First-principles data

Within TASK, H at a regular As–As bond near the interface of Al$_{2}$O$_{3}$ on GaAs(001) with an As-terminated surface (d = 1.0 Å into GaAs, interface 1: upper As-term. GaAs(001)/Al$_{2}$O$_{3}$) (remark: one site in one model; one charge is only metastable; the same calculation in HSE06 missed its lab check) is found to have a defect transition level (0/-1) above E$_{V}$ of GaAs of -0.03 eV.
an O vacancy near the interface of HfO2 on GaAs(110) (4.2 Å into the amorphous HfO2 from interface 1, the upper (110) face of GaAs against HfO2, at a site bonded to 4 Hf) was studied in HISS (remark: one site in one model; the glass itself may hold the carrier; the defect moves or rebonds away from this site; includes a wider rearrangement of the stack; a lower structure may be missing; the same calculation in HSE06 missed its lab check), where its defect transition level (+2/0) above E$_{V}$ of GaAs equals 1.60 eV.